Calculated properties

MoO$_{2}$F$_{2}$_ads on molybdenum (321) by RPBE//rev-vdW-DF2 (remark: the same calculation in rev-vdW-DF2 missed its lab check on binding energies; some starts fell apart, so it may be short-lived) → ΔG$_{ads}$ (harmonic approximation, 200 °C, 10 Pa) -1.95 eV, ΔG$_{ads}$ (harmonic approximation, 300 °C, 10 Pa) -1.66 eV, ΔG$_{ads}$ (harmonic approximation, 400 °C, 10 Pa) -1.37 eV